First-principles data

LAK on r2SCAN geometries run on a-InGaO (In:Ga = 3:1), In atom (bonded to 6 O at 2.05 to 2.31 Å), quenched structure 7, no defects (remark: such values missed their lab check, which had only other elements; a learned potential made the glass) finished: ¹¹⁵In NMR quadrupolar coupling parameter C_Q = 259 MHz
HSE06 on r2SCAN+rVV10 geometries run on cation-deficient wurtzite Zn₀.₆₇Mg₀.₃₃O with 2.08% of cation sites vacant to compensate Si on 2.08% of cation sites, stress-free, single Zn₃₀Mg₁₆SiO₄₈ special quasirandom structure, lowest-barrier path found without constraints for polarization reversal in 48 formula units finished: calculated electronic band gap (at the transition state) = 2.92 eV
HSE06 on r2SCAN geometries run on amorphous Ga₂O₃, Ga atom (bonded to 5 O; 2.38 Å from the defect) at interstitial H (charge -1; as a hydroxyl; nearest metals Ga at 2.3 Å, Ga at 2.3 Å, Ga at 2.4 Å, Ga at 2.5 Å and Ga at 2.9 Å) (remark: such values missed their lab check; a learned potential made the glass; metals trap two of the electrons; includes a lasting rearrangement of the glass) finished: ⁷¹Ga NMR quadrupolar coupling parameter C_Q = -17.5 MHz
ωB97X-D3(BJ) run on reactant complex of the gas-phase abstraction Ru(EtCp)(dmpd) + F → Ru(cyclo[C(CHCH3)CHCHCHCH])(dmpd) + HF, doublet; dmpd: 2,4-dimethylpentadienyl finished: entropy with respect to the infinitely separated reactants (298 K, 1 bar) = -109.7 J/(mol K), length of the additional Ru-F bond between the two reactants = 1.97 Å, Ru–F Mayer BO (additional inter-reactant bond) = 0.63, net Hirshfeld charge on the first reactant moiety = 0.35 e, net unpaired spin population on the atoms from the first reactant = 0.92
PBE0-D3(BJ) on r2SCAN+rVV10 geometries run on silicon-rich hydrogenated amorphous silicon nitride (SiN:H) with 13% H (modelled as Si52N56H16), reaction Si-Si + NH3 → Si-NH2 + H-Si of one molecule with one Si-Si bond, at one 2.34 Å bond picked as typical, with the attacked Si bonded to 3 N and 1 Si, and the leaving Si to 2 N and 2 Si at angles of 98°, 118° and 121° to the bond (remark: the glass is a bond-switching model; leaves out any barrier to the bond's final parting) finished: calculated Eg(Γ) at the transition state = 3.88 eV
DFT-r2SCAN run on MoN in Pnma, C at a vacancy trap on the Mo sublattice (remark: not checked against measurements) finished: log10 of the vacancy-to-host-atom ratio at which half of the carbon is trapped at 100 °C = -9.9, log10 of the vacancy-to-host-atom ratio at which half of the carbon is trapped at 400 °C = -5.4, log10 of the vacancy-to-host-atom ratio at which half of the carbon is trapped at 800 °C = -3.2
optB88-vdW//rev-vdW-DF2 run on N(CH₃)₂ adsorbed on Al/Cu-terminated η2-CuAl(001) (axes b < c < a) (remark: the same calculation in rev-vdW-DF2 missed its lab check) finished: formation energy (gas-phase references: CH₄, NH₃, H₂) = 0.58 eV
LAK on r2SCAN geometries run on a-InGaZnO (In:Ga:Zn = 3:1:2), In atom (neighbours O at 2.04, 2.15, 2.16 and 2.28 Å; H at 1.86 Å; nearest metal Ga at 3.23 Å; 1.86 Å from the defect) at an O vacancy holding two H (charge 0; as two H on metals; the missing O was bonded to 2 In, 1 Ga and 1 Zn; nearest metals In at 2.0 Å, In at 2.2 Å, Ga at 2.3 Å, Zn at 2.8 Å and Ga at 3.3 Å) (remark: such values missed their lab check, which had only other elements; a learned potential made the glass; includes a lasting rearrangement of the glass) finished: ¹¹⁵In NMR quadrupolar coupling parameter C_Q = 165 MHz, quadrupolar asymmetry parameter ηQ = 0.32
DFT-r2SCAN run on antipolar orthorhombic (Pbca) Hf0.5Zr0.5O2 with Sn on 6.25% of the cation sites, clamped to the polar phase's (111) plane at 0% biaxial strain, in its own lowest orientation, one quasi-random Hf15Zr15Sn2O64 cell (remark: not checked against measurements) finished: total energy relative to the ferroelectric orthorhombic (Pca2_1) film = -9.3 meV per formula unit
DFT-r2SCAN run on P42/nmc tetragonal HfO₂ containing 3.12% magnesium and 3.12% molybdenum on the metal sites, zero external stress, random alloy modelled by one Hf₃₀MgMoO₆₄ SQS (remark: the same calculation in r2SCAN+rVV10 missed its lab check) finished: total energy difference with respect to the polar Pca2_1 polymorph = 51.7 meV per formula unit
ωB97X-D3(BJ) run on reactant complex of the gas-phase ligand exchange Hf(N(CH3)2)3Cp + SiH2Cl2 → Hf(N(CH3)2)2CpCl + SiH2ClN(CH3)2, calculated as a singlet finished: d(Hf–N) for the bond broken by the reaction = 2.30 Å, Hf-N Mayer bond order (bond broken by the reaction) = 0.42, d(Si–Cl) for the bond broken by the reaction = 2.08 Å, Si-Cl Mayer bond order (bond broken by the reaction) = 1.12, Hf–Cl separation for the bond created by the reaction = 4.09 Å, Mayer bond order of the Hf–Cl bond formed in the reaction = 0.04
harmonic transition-state theory on optB88-vdW//rev-vdW-DF2 run on reaction Ta((CH3)3CN)(HN(CH3)2)(N(CH3)2)N* → Ta((CH3)3CN)(N(CH3)2)N* + HN(CH3)2* on N-terminated ε-TaN(10-11) (remark: the same calculation in rev-vdW-DF2 missed its lab check on barriers) finished: log10 of the forward rate constant in s⁻¹ at 200 °C = 7.0, log10 of the forward rate constant in s⁻¹ at 300 °C = 8.5, log10 of the forward rate constant in s⁻¹ at 400 °C = 9.6, log10 of the backward rate constant in site⁻¹ s⁻¹ at 300 °C and unit coverages = 0.3
DFT-HSE06 run on MgO in Fm-3m, Ga on Mg's site next to a vacancy of Mg, charge 0, spin 1/2, about Cs symmetry, nucleus: Mg with 6 O at 2.01 to 2.23 Å, 2.23 Å from the atom with the most spin (remark: HSE06, which gave the structure, may spread the hole too far; the isotropic part lacks core polarization) finished: isotropic hyperfine constant a(²⁵Mg) = 5.53 MHz, ²⁵Mg axial hyperfine parameter b (A∥ = a + 2b) = -0.83 MHz
HSE06 on r2SCAN geometries run on a-InGaO (In:Ga = 1:5), O atom (bonded to 3 Ga; 2.68 Å from the defect) at an O vacancy (charge +2; the missing O was bonded to 3 Ga; nearest metals Ga at 1.8 Å, Ga at 1.9 Å, Ga at 3.3 Å, Ga at 3.5 Å and Ga at 3.6 Å) (remark: such values missed their lab check; a learned potential made the glass; includes a lasting rearrangement of the glass) finished: NQCC C_Q for ¹⁷O = 6.37 MHz
optB88-vdW//rev-vdW-DF2 run on Si₃H₈* dissociation to SiH₃SiHSiH₃* + H* over Si-precovered, Si-terminated TaSi₂(101̄2) (11.8 adatoms/nm²), simulation cell of 1.53 nm² in the surface plane (remark: not checked against measurements) finished: energy of reaction with all species adsorbed separately = -1.17 eV
RPBE//rev-vdW-DF2 run on CH₂CF₂* → CHCF₂* + H* on Ir(100) finished: barrier height from the adsorbed reactant to the transition state = 0.54 eV, energy of the activated complex relative to the reactant in the gas phase = -0.26 eV
CCSD(T)//ωB97X-D3(BJ) run on homogeneous gas-phase protolytic reaction between SiF(CH₃)₃ and HF producing SiF₂(CH₃)₂ and CH₄ finished: enthalpy of reaction at 298 K = -157.5 kJ/mol
LC-ωPBE-D3(BJ)/SMD//B3LYP-D4 run on bond-cleaving attack of HF, accompanied by HCl, on the Si–N bond of the Si3N4 cluster model Si(OH)₂F-NHSiH₃ in water, associative route in 1 M pre-associated etchant with 3 extra explicit solvent waters (remark: this method missed its lab check; the change with temperature is unreliable; ωB97M-V's Si-N barriers are far below those from measured etch rates) finished: log10 of the pseudo-first-order Eyring rate constant per bond in s⁻¹ at 80 °C and 1 mol/L preassociated etchant = 6.3
DFT-PBEsol run on Al in Fm-3m, kink in the A step (close-packed, with a square microfacet) on the (111) surface, unreconstructed, from the vicinal (15 13 23) surface with kinks 12.8 Å apart and terraces 9.3 Å wide, mean over the Al atoms with 7 neighbours within 3.41 Å finished: z − z_bulk (z along the outward normal of the vicinal surface) = -0.05 Å, average bond length change relative to bulk = -1.2 %
RPBE//r2SCAN+rVV10 run on otherwise adsorbate-free Si₀.₅Ge₀.₅(001) 2×1 surface, epitaxially strained to Si (−2.0%), reaction BCl2* → BCl* + Cl* (decomposition of an adsorbed fragment; the group's Cl moves to a surface Si atom that is two bonds from its site, and its B atom bonds to a surface Ge atom that is two bonds from its site) at the two atoms of one dimer (Si-BCl2 and Si-Cl), 2.36 nm² slab cell (remark: r2SCAN+rVV10 missed its lab check on barriers; a state with two lone dangling bonds may have a lower, spin-polarized form; may be too high, as neighbouring dimers tilt alike at a saddle; one random arrangement of the alloy; the saddle covers only part of the step) finished: activation barrier = 0.71 eV, backward reaction barrier = 0.11 eV
r2SCAN molecular dynamics run on Si₃N₄ (amorphous, rearranged, with NH₂ and NH), one impact of a neutral 5 eV O atom, perpendicular impact on a slab at 0 K, lateral offsets of 1.12 Å from N lying 4.2 Å below the uppermost host atom and 0.41 Å from Si lying 5.2 Å below it, depth negative above that atom (remark: the total energy wasn't well conserved; one trajectory, not a mean; a learned potential made the glass) finished: projectile's kinetic energy 48.8 fs into the simulation = 5.71 eV, projectile's kinetic energy 56.3 fs into the simulation = 5.12 eV, projectile's kinetic energy 63.2 fs into the simulation = 2.53 eV, projectile's kinetic energy 67.4 fs into the simulation = 2.07 eV, projectile's kinetic energy 121.4 fs into the simulation = 0.01 eV, projectile's kinetic energy 193.4 fs into the simulation = 0.10 eV
optB88-vdW//rev-vdW-DF2 run on reaction Ni(dmap)2* → Ni(CH3N(CH3)CH2C(CH3)O)(dmap)* + H* on Al/Ni-terminated NiAl(110) precovered with 1.2 dmap per nm², 1.64 nm² cell, dmap: 1-dimethylamino-2-propoxide (remark: the same calculation in rev-vdW-DF2 missed its lab check on clean surfaces' barriers; the layer has a lower arrangement that the search missed; the search may have missed a lower arrangement of the layer; any barrier to entering the layer is left out) finished: energy of the activated complex relative to the reactant in the gas phase = -0.60 eV
CCSD(T)//ωB97X-D3(BJ) run on gas-phase dissociative ionization e⁻ + AlCl2(dmae) → AlCl(dmae) + Cl⁺ + 2 e⁻, dmae: 2-dimethylaminoethoxo (remark: not checked against measurements) finished: thermochemical reaction threshold ΔE(0 K) = 18.31 eV
transition-state theory with Eckart tunneling on ωB97M-V//ωB97X-D3(BJ) run on gas-phase silylation MoH2(EtCp)2 + SiH4 → MoH2(EtCp)(SiH3) + EtCpH, EtCpH: 1-ethylcyclopentadiene (remark: not checked against measurements; part of the path wasn't followed, so the barrier may be higher; needs a change of spin, so may be far slower) finished: log10 of the high-pressure rate constant k∞ (cm³ molecule⁻¹ s⁻¹) on the singlet potential energy surface at T = 100 °C = -40.7, log10 of the high-pressure rate constant k∞ (cm³ molecule⁻¹ s⁻¹) on the singlet potential energy surface at T = 200 °C = -33.5, log10 of the high-pressure rate constant k∞ (cm³ molecule⁻¹ s⁻¹) on the singlet potential energy surface at T = 300 °C = -29.8, log10 of the high-pressure rate constant k∞ (cm³ molecule⁻¹ s⁻¹) on the singlet potential energy surface at T = 400 °C = -27.3
r2SCAN+rVV10 run on pristine tungsten (110) substrate, C atom (in C3NiO3; bonded to O and Ni) of the adsorbed product of the step Ni(CO)4 → Ni(CO)3* + CO*, surface coverage 0.88 nm⁻² (remark: the product may have lower forms) finished: length of the C–O bond = 1.14 Å, length of the C–Ni bond = 1.78 Å, height above the topmost non-hydrogen atom of the adsorbate-free surface = 3.6 Å
RPBE//rev-vdW-DF2 run on the reaction C2H6* → C2H5* + H* on Rh(100) finished: energy of the activated complex relative to the reactant in the gas phase = 0.91 eV
ωB97X-D3(BJ) run on gaseous Cu(acac)(thf)⁺, doublet, cation of: (acetylacetonato)(tetrahydrofuran)copper finished: Hirshfeld charge of the copper atom = 0.72 e, Hirshfeld fragment charge q(acac) = -0.04 e, net Hirshfeld charge of the tetrahydrofuran ligand = 0.32 e, Hirshfeld spin population on the Cu atom = 0.65, Hirshfeld fragment spin population of acac = 0.31, Hirshfeld spin population on the tetrahydrofuran ligand = 0.04
LAK ΔSCF on r2SCAN geometries run on a-InGaZnO (In:Ga:Zn = 1:3:6), hydroxyl's O at an O vacancy holding two H (charge +2) (remark: a learned potential made the glass; some sites aren't minima in HSE06; some sites include a lasting rearrangement of the glass) finished: O 1s binding energy shift scatter (1σ, 8 sites) = 0.42 eV
r2SCAN+rVV10 run on a-Al₃O₃N, reaction Al-N + NH3 → Al-NH2 + H-N of one molecule with one Al-N bond, at one 2.04 Å bond picked for a low transition state, with the attacked Al bonded to 1 O and 3 N, and the leaving N to 4 Al at angles of 107°, 110° and 112° to the bond, before the molecule comes (remark: a learned potential made the glass) finished: Bader charge on the attacked Al atom = 2.42 e, QTAIM charge of the leaving N atom = -2.37 e
DFT-PBEsol run on C-for-Si substitution at the NiSi₂(111)/3C-SiC(111) coincidence-lattice interface with Si/Si terminations, solute coverage 1 atom per 1.13 nm², 9:13 coincidence cell, 13.9° rotation, SiC strained 2.9% and 2.9% (remark: not checked against measurements; an idealized interface, with no sites tried inside the SiC; the solute relaxes over 1 Å off that site) finished: segregation energy from its most stable form, off the lattice sites beside an empty Si site, in bulk NiSi2 (negative if bound) (most stable site) = -1.64 eV
transition-state theory with Eckart tunneling on r2SCAN-D4//ωB97X-D3(BJ) run on gas-phase ligand exchange Ti(N(CH3)2)3Cp + AlCl3 → Ti(N(CH3)2)2CpCl + Al(N(CH3)2)Cl2 (remark: not checked against measurements; in ωB97M-V at 300 °C it's limited by collisions, so only an upper bound; overstated, as the saddle lies below the reactants) finished: log10 rate constant (cm3 molecule-1 s-1, 100 °C, high-P limit) = -9.6, log10 rate constant (cm3 molecule-1 s-1, 200 °C, high-P limit) = -9.6, log10 rate constant (cm3 molecule-1 s-1, 300 °C, high-P limit) = -9.5, log10 rate constant (cm3 molecule-1 s-1, 400 °C, high-P limit) = -9.5
RPBE on r2SCAN geometries run on Mo(110), with half a layer of O in threefold hollows (2×1), one impact of a neutral 50 eV Ar atom, incident along the normal, aimed at a point 0.1 Å from the highest Mo atom, on a line that passes 1.77 Å from O 1.1 Å above the top and 1.78 Å from O 1.1 Å above the top, slab at 0 K (remark: not checked against measurements; one trajectory, not a mean) finished: permanent energy change of the relaxed substrate and any sputtered or scattered species at rest, referenced to the unbombarded substrate and free projectile = 0.81 eV